Computed values

Calculations on tungsten cobalt carbide (W3Co2C) (P4132) with r2SCAN meta-GGA yield a crystal density of 15.10 g/cm3, a formation energy with respect to competing phases of 147 meV per atom, an E_coh per atom of 6.74 eV/atom and a density of states at the Fermi level of 0.83 per eV per atom.

With HSE06+D3, we obtain for DyGeSe3 (R-3) a crystal density of 6.10 g/cm3 and a formation energy with respect to competing phases of 64 meV per atom.

Calculations on Pr3SbSe3 (R3c) with r2SCAN+rVV10 yield a crystal density of 6.83 g/cm3 and a formation energy with respect to competing phases of 24 meV per atom.

With r2SCAN meta-GGA, we obtain for cesium barium palladium sulfide (Cs7BaPd12S16) (Cm) a crystal density of 4.98 g/cm3, a formation energy with respect to competing phases of 36 meV per atom, an E_coh per atom of 3.78 eV/atom and a density of states at the Fermi level of 0.22 per eV per atom.

With r2SCAN meta-GGA, we obtain for TiTaGeSi3 (C2) a crystal density of 7.30 g/cm3, a formation energy with respect to competing phases of 69 meV per atom, an E_coh per atom of 5.51 eV/atom and a density of states at the Fermi level of 0.22 per eV per atom.

Calculations on Zn3AsTe2 (Imm2) with r2SCAN+rVV10 yield a crystal density of 5.66 g/cm3, a formation energy with respect to competing phases of 100 meV per atom, an E_coh per atom of 2.51 eV/atom and a density of states at the Fermi level of 0.41 per eV per atom.

Calculations on lead molybdenum oxide (PbMoO5) (C2/c) with r2SCAN+U yield a crystal density of 5.19 g/cm3 and a formation energy with respect to competing phases of 148 meV per atom.

Calculations on IrTe2 (Pa-3) with r2SCAN+rVV10 yield a crystal density of 10.94 g/cm3, a formation energy with respect to competing phases of 79 meV per atom, an E_coh per atom of 4.46 eV/atom and a density of states at the Fermi level of 0.76 per eV per atom. Measurements on IrTe2 (P-3m1) find a density of 10.3 g/cm³ (X-ray density).

With r2SCAN+D4, we obtain for BO (R-3m) a crystal density of 1.76 g/cm3 and a formation energy with respect to competing phases of 299 meV per atom.

Calculations on thallium lanthanum oxide (TlLa3O6) (R-3) with r2SCAN meta-GGA yield a crystal density of 6.81 g/cm3, a formation energy with respect to competing phases of 35 meV per atom and an E_coh per atom of 6.03 eV/atom.

With r2SCAN meta-GGA, we obtain for magnesium bromide (MgBr2) (P-31m) a crystal density of 3.93 g/cm3, a formation energy with respect to competing phases of 69 meV per atom and an E_coh per atom of 3.10 eV/atom. When MgBr2 (P-3m1) is measured, the density is 3.7 g/cm³ (298 K) and the cohesive energy is 214 kcal/mol, or 3.093 eV per atom (298 K).

With r2SCAN+U, we obtain for lithium vanadium oxide (LiVO3) (P-1) a crystal density of 2.89 g/cm3 and a formation energy with respect to competing phases of -6 meV per atom. Experimentally, LiVO3 (C2/c) has a density of 3.005 g/cm³ (single crystal, Archimedes).